Calculated properties

According to r²SCAN, Ru2P (P-62m) (remark: doubtful: it includes the strain energy of another functional's geometry) has an enthalpy of formation of -0.39 eV/atom.

At the SevenNet-l3i5 (machine-learned potential) level, AlMn3C (Pm-3m) shows an enthalpy of formation of -0.27 eV/atom.

At the SevenNet-l3i5 (machine-learned potential) level, Ga5PAs3Sb (R3m) shows an enthalpy of formation of -0.30 eV/atom.

At the GGA-PBEsol level, Pb2SnBaO6 (P4/mmm) shows an enthalpy of formation of -1.25 eV/atom.

According to GGA-PBEsol, B2 NbRu (Pm-3m) has an enthalpy of formation of -0.15 eV/atom.

According to GGA-PBEsol, Pb2NaCsCl6 (P4/mmm) has an enthalpy of formation of -1.38 eV/atom.

According to MACE-MPA-0 (machine-learned potential), Zn3S2Se (P3m1) has an enthalpy of formation of -0.77 eV/atom.

According to GGA-PBE, SiTa (I-4m2) has an enthalpy of formation of 0.14 eV/atom.

According to GGA-PBE, TiNiGe3 (Cmmm) has an enthalpy of formation of -0.16 eV/atom.

As measured, Nb2O5 (phase not stated) has a formation enthalpy of -463.2 kcal/mol, or -2.869 eV/atom (298 K). According to GGA-PBEsol, Nb2O5 (Pmmn) has an enthalpy of formation of -2.70 eV/atom.

At the GGA-PBE level, Sn6SSe2Te3 (C2/m) (remark: doubtful: it includes the strain energy of another functional's geometry) shows an enthalpy of formation of -0.33 eV/atom.

At the PW91 level, PbAl2HfO6 (Imm2) (remark: doubtful: it includes the strain energy of another functional's geometry) shows an enthalpy of formation of -2.69 eV/atom.